BCa3N4 (Cmmm) was studied in DFT (PBEsol), where its ΔE_f equals -0.95 eV/atom.
C4Ca3N4Ru (P-1) was studied in r2SCAN+rVV10, where its ΔE_f equals -0.64 eV/atom.
the lithium niobium oxide Li3NbO4 (Cmcm) was studied in r2SCAN+rVV10, where its ΔE_f equals -2.60 eV/atom.
Cs2Li6S3Se (Cm) was studied in r2SCAN+rVV10, where its ΔE_f equals -1.41 eV/atom.
Within r2SCAN meta-GGA, the platinum mercury silicide Pt4Hg2Si (P4/mmm) is found to have a ΔE_f of -0.31 eV/atom.
NaOsO2Cl2 (Amm2) was studied in r2SCAN meta-GGA, where its ΔE_f equals -1.30 eV/atom.
Within r2SCAN+D4, AgCO2 (P2_1/c) is found to have a ΔE_f of -0.85 eV/atom. In the lab, AgCO2 (P21/c) shows a formation enthalpy of -669 kJ/mol for Ag2C2O4, or -0.867 eV/atom.
Within r2SCAN meta-GGA, the Ra-Sr-Ca compound RaSr2Ca (Fm-3m) is found to have a ΔE_f of 0.04 eV/atom.